the reaction MoO2* → MoO* + O* on Si-terminated Mo3Si(110) precovered with 14.8 Si per nm², 1.35 nm² cell; RPBE//rev-vdW-DF2 (remark: the layer has a lower arrangement that the search missed; the saddle has no imaginary mode on a rigid slab; the surface itself rearranges; a lower path, on which other bonds change too, may exist; the barrier may be too low, as DFT didn't follow the whole path); change in transition-state energy from the clean surface, with both energies relative to the gas: -0.30 eV
vacant O site near the boundary between non-crystalline Y2O3 and non-crystalline SiO2, 0.7 Å into the amorphous Y2O3 from interface 1, at a site bonded to 1 Si + 3 Y; HSE06 hybrid DFT (remark: one site in one model; this method missed its lab check); 29Si isotropic hyperfine interaction at the main spin-bearing atom, charge state +1: -459.4 MHz
wurtzite ZnS with Ca on 33.3% of the cation sites, stress-free, one quasi-random Zn32Ca16S48 cell, uniform polarization reversal through the layered hexagonal structure; r2SCAN+rVV10 (remark: not checked against measurements); activation barrier for ferroelectric switching: 151.2 meV per formula unit; energy of the switched state relative to the initial state, with the dopant sites unchanged: 2.5 meV per formula unit; ferroelectric polarization Ps along c, half of the total reversal 2P_s: 50.0 μC/cm2
wurtzite Al0.67Sc0.33N(0001) thin-film capacitor with its top and bottom Mo(110) electrodes shorted together, 8 cation planes thick, ordered alloy with zigzag chains of the rarer cation, bcc Mo strained to fit the film, abrupt single-domain model, with 1/3 N removed and 1/3 O added for each outermost cation at its top interface, polarized away from the top interface; r2SCAN+rVV10 (remark: not checked against measurements); out-of-plane internal field E_int in the film (positive if parallel to the polarization): 2.1 MV/cm
bare 4H-SiC(11-20) surface, etch step CHF3(g) → CF2 (on 1 C and 1 Si) + F (on 1 Si) + H (on 1 C) (CHF3 breaking its C-F bond), 1.07 nm² cell; ωB97M-V//r2SCAN+rVV10 (remark: not checked against measurements; other bonds change too); activation barrier relative to the adsorbed state: 0.35 eV; apparent activation barrier relative to the separated reactants: -0.15 eV; reverse barrier: 3.03 eV; overall energy barrier (largest energy rise from any state to any later state): 0.35 eV
a-Ga2O3, Ga atom (bonded to 4 O; to 5 O without the defect; 2.20 Å from the defect) at an O vacancy holding one H (charge +1; as H on metal; the missing O was bonded to 3 Ga; nearest metals Ga at 2.0 Å, Ga at 2.0 Å, Ga at 2.2 Å, Ga at 3.1 Å and Ga at 3.3 Å); r2SCAN meta-GGA (remark: such values missed their lab check; a learned potential made the glass); nuclear quadrupole coupling constant C_Q of ⁷¹Ga: 22.3 MHz; EFG tensor asymmetry: 0.61
TiSi (Pnma), iodine in an interstitial position, I takes a site of Si and pushes that atom out, under 1 bar of I2, if no compound forms; RPBE on rescaled r2SCAN geometries (remark: not checked against measurements; the lowest interstitial has a host atom off its site, which may take a high barrier to reach; in the undisturbed crystal it would dissolve less, bind to vacancies much more strongly and perhaps move faster; the small cell strains the interstitial, raising its energy); log₁₀ solubility of I (I/host atomic ratio) at 100 °C: -113.9; log₁₀ solubility of I (I/host atomic ratio) at 400 °C: -65.3; log₁₀ solubility of I (I/host atomic ratio) at 800 °C: -42.7
pristine Ru(0001), band of the bend of CH bonded to two C, Pt and Ru (mixed with the C-C stretch of CH bonded to two C, Pt and Ru; C-C stretch of CH2 bonded to C and Ru; the 4th highest in wavenumber of 8 such; one mode per cell) at the reacting site after the step Pt(MeCp)Me3 → C9H15Pt* + H* (Pt(MeCp)Me3 dissociates at a C-H bond of the ring's methyl), 1.0 nm² cell; r2SCAN+rVV10 (remark: such values missed their lab check in r2SCAN+rVV10; the product may have lower forms); harmonic frequency ω: 1175 1/cm
hydroxylated (101) face of α-cristobalite SiO2 with 4.9 OH nm⁻² present as single silanols, band of the symmetric N-C stretch of CH3 bonded to N (one mode per cell) at the reacting site before the step O-Hf(C5H5)(NMe2)(OH)* + H2O → O-Hf(C5H5)(OH)2* + HNMe2 (earlier: HfCp(NMe2)3 binds at O-H and loses NMe2 as HNMe2, then H2O replaces the grafted group's NMe2 with OH, releasing HNMe2), 1.6 nm² cell; GGA-PBEsol (remark: such values missed their lab check in r2SCAN+rVV10); harmonic frequency ω: 957 1/cm
CCC(a) → C2(a) + C(a), CoSi2(110), Co/Si termination; rev-vdW-DF2; breaking C–C bond length in the transition state: 2.22 Å; ν‡ (magnitude of the imaginary frequency, fixed slab): 370 1/cm; net charge on the adsorbate at the saddle point (Bader partitioning): -3.34 e; ZPE correction to Ea,fwd: -0.05 eV
diamond cubic Si, gallium on a lattice site neighboring nickel in an interstitial position, net spin 1 μB at charge 0 and 0 μB at charge -1; HISS (remark: such values missed their lab check); emission bandwidth at 0 K for electron capture by a center of charge 0: 0.12 eV; free-to-bound emission linewidth at 0 K (hole capture in charge state -1): 0.12 eV
Ga dangling bond (backed by two As and one O) with Ge in place of the Ga near the interface of Al2O3 on Ga-terminated GaAs(001), 0.7 Å into the GaAs from interface 1, the upper cation-terminated (001) face of GaAs against Al2O3; HSE06 hybrid DFT (remark: one site in one model; shallow levels aren't counted); preferred charge state in the p-type limit (Fermi level at the GaAs VBM): 1 e; q(EF = E_CBM), GaAs: 0.00 e